1. Ti2VAg [No. 131]: r²SCAN energy of formation 0.12 eV/atom
2. LaAu2Pb2 [No. 139]: WC energy of formation -0.34 eV/atom
3. Mg2Si3GeO10 [No. 2]: vdW-DF-cx (remark: doubtful: it includes the strain energy of another functional's geometry) energy of formation -2.69 eV/atom
4. LaCo2SiGe [I4mm]: r²SCAN energy of formation -0.59 eV/atom
5. NbTa2Mo6 [No. 162]: MS1 energy of formation -0.11 eV/atom
6. TiCu2Co2 [No. 139]: MACE-MPA-0 (machine-learned potential) energy of formation 0.06 eV/atom
7. K2Na2Cu4TeSe3 [No. 8]: r²SCAN energy of formation -0.73 eV/atom
8. HfCu3SeS3 [No. 160]: r²SCAN energy of formation -0.70 eV/atom
9. Pt5IrGe2Si [No. 38]: OFR2 energy of formation -0.37 eV/atom
10. Ti2TaNi [No. 123]: GGA-PBEsol (remark: doubtful: it relaxed to a cell whose proportions differ from the given one's by over 8%) energy of formation -0.18 eV/atom
11. HfZrAu4Cu2Zn4 [No. 12]: r2SCAN+SOC energy of formation -0.33 eV/atom
12. LiBaSb [No. 187]: r²SCAN energy of formation -1.09 eV/atom
13. Ca2Br7Cl [P1]: optB88-vdW energy of formation -1.62 eV/atom
14. BaBiPO6 [No. 149]: MS-PBEl energy of formation -1.73 eV/atom
15. Cd2OSe [No. 122]: WC energy of formation -0.79 eV/atom
16. Ti6N [No. 162]: PET-OMAD-S (machine-learned potential) energy of formation -0.61 eV/atom
17. ZrAl2Ge [No. 139]: MS1 energy of formation -0.51 eV/atom
18. TiSnS3Se [No. 12]: LDA (remark: doubtful: it includes the strain energy of another functional's geometry) energy of formation -0.83 eV/atom
19. stannite Ag2ZnGeS4: rev-vdW-DF2 energy of formation -0.44 eV/atom; vs measured: Ag2ZnGeS4 (phase not stated): formation enthalpy -448.9 kJ/mol, or -0.5816 eV/atom (298.15 K, from equilibrium with GeS, Ge and ZnS, extrapolated from about 500 K, EMF of galvanic cells)
20. Be5STe4 [No. 44]: HSE (remark: doubtful: it includes the strain energy of another functional's geometry) energy of formation -0.58 eV/atom
21. Zr2CN4 [No. 164]: BEEF-vdW energy of formation -1.10 eV/atom
22. ZrPt2 [No. 71]: GGA-PBEsol energy of formation -0.99 eV/atom
23. Pb2CdSn3S6 [No. 12]: LDA (remark: doubtful: it includes the strain energy of another functional's geometry) energy of formation -0.55 eV/atom
24. MnSnNi10 [No. 12]: MACE-MPA-0 (machine-learned potential) energy of formation -0.07 eV/atom
25. In3PS3 [No. 8]: PET-OMAD-S (machine-learned potential) energy of formation -0.43 eV/atom
26. Mo5Ru [No. 123]: GGA-PBEsol energy of formation 0.11 eV/atom
27. HgP2 [P63/mmc]: r2SCAN+D3(BJ) energy of formation 0.03 eV/atom
28. LaAu2ZnAl [No. 119]: r2SCAN+SOC energy of formation -0.74 eV/atom
29. SnPb2SSeTe [Amm2]: GGA-PBEsol energy of formation -0.42 eV/atom
30. SbTe2 [No. 12]: PET-OMat-S (machine-learned potential) energy of formation -0.07 eV/atom
31. TaMo2Ga [No. 123]: PET-OMAD-S (machine-learned potential) energy of formation -0.07 eV/atom
32. SnPb3 [No. 221]: LDA energy of formation 0.01 eV/atom